Simulation summary

Compound; Space group; Case; Theory; Result
Tl4O3; -; 2D form, in-plane strain: +2%, biaxial; HSE06@PBE; electron affinity 3.54 eV
monoclinic Li6SbAsO8; P2, monoclinic; -; PBEsol; volume 8.9 Å³ per atom
hexagonal PtLa3; P6_3/mmc, hexagonal; -; PET-OMat-S (machine-learned potential); volume 29.3 Å³ per atom
monoclinic ordered Sn0.5Si0.5O2; C2/m, monoclinic; -; PBEsol; computed smallest direct gap 2.701 eV